Calculated properties

formula	space group	system	method	remark	calculated band gap E_g [eV]	measured
potassium gallium arsenide K2Ga2As3	P21/c	-	r2SCAN+SOC	-	1.54	-
intermetallic TaCo6Ti5	Cmmm	-	WC	-	0.00	-
C26H16Te2	P2/c	-	RS-DDH	-	3.66	-
C7H7Cl2CuN7	P-1	-	HSE06+D3(BJ)	-	2.77	-
Y3LuS4Te2	P-1	P-1 order with 43% unlike pairs	r2SCANh	-	2.69	-
cadmium lead arsenide CdPbAs2	Ama2	on the lattice of CdSnAs2	HSE	-	0.00	-
hafnium zirconium vanadium nitride Hf2ZrVN4	Pmmm	-	PBEsol+DMFT	-	0.00	-
K2PbSnGeSe4	Cm	-	mBEEF	-	1.14	-
Sr2AlNbO6 (strontium aluminum niobate)	Fm-3m	+1.2% uniaxial strain along [111]	HLE17	-	3.24	-
C5H4N2O2	P21/m	-3% uniaxial strain along [010]	r2SCAN+D3(BJ)	-	3.09	-
SrLaVO4	Cmmm	-	HSE	doubtful: the cells may be in different spin or electronic states, so their differences needn't come from the stated change	1.94	-
InS (indium(II) sulfide)	Pm-3m	-	GW (G₀W₀@PBEsol)	-	0.00	InS (β, orthorhombic, Pnnm): band gap 2.07 eV (indirect)
Mg2Pb2SnSe5	I4/mmm	at 4 GPa	GGA-PBEsol	-	0.00	-
DyRu2BP	Cmcm	-	r²SCAN	-	0.00	-
GaNbO4 (gallium orthoniobate)	C2/m	-0.75% uniaxial strain along [100]	HSE	-	5.22	-
C4H7I2NS2	Cc	at 2.5 GPa	HSE06+D3(BJ)	-	3.34	-
Sc4Sb2BiP	P-3m1	-	HISS	-	0.00	-
intermetallic La10Ag8ZnPt	I4/mmm	-	r²SCAN	-	0.00	-
Ge3AsO4F3	R3	-	HSE	-	5.14	-
Ga2TeSe2	P1	-	HSE	-	2.03	-
Pd2AuCuSn4	P-3m1	-	HSE	-	0.00	-
intermetallic HfNi4Hg	F-43m	-	HISS+SOC	-	0.00	-
intermetallic Co3PtPd3Al	C2/c	-	HSE	-	0.00	-
Ti3Ag2Al	P4/mmm	-	TM	-	0.00	-
SiTe (silicon monotelluride)	C2	-	HSE06+D3	-	0.86	SiTe (amorphous): optical gap 1.24 eV (mobility edge to mobility edge transition, pump-probe reflectivity)
MnFe8Pd2Ni	Pmm2	+2.4% uniaxial strain along [001]	HISS	-	0.00	-
CuAgP2N4	I-4	-	r²SCAN	-	2.09	-
ordered Ga0.5Al0.5Bi	Pmm2	-3% biaxial strain in the (001) plane	r2SCANh	-	0.18	-
NiTa2Cl12	P-1	-	r2SCAN+rVV10	-	2.19	-
TlSnSbBr6	P312	-	HSE	-	2.80	-
cadmium silicide Cd2Si	Fm-3m	-	AM05	-	0.00	-
Ba2SrP2O8	R-3m	-	GW (G₀W₀@r2SCAN)	-	8.04	-